{"formula": "am-InGaZnO4", "case": "In atom (bonded to 5 O; 2.63 Å from the defect) at an O vacancy holding two H (charge +2; as one H on metal and a hydroxyl; the missing O was bonded to 3 In and 1 Zn; nearest metals In at 1.8 Å, Zn at 2.0 Å, In at 2.4 Å, In at 2.6 Å and Ga at 3.5 Å)", "xc": "HSE06 on r2SCAN geometries", "remark": "such values missed their lab check, which had only other elements; a learned potential made the glass; includes a lasting rearrangement of the glass", "quadrupole coupling constant C_Q of ¹¹⁵In [MHz]": 260}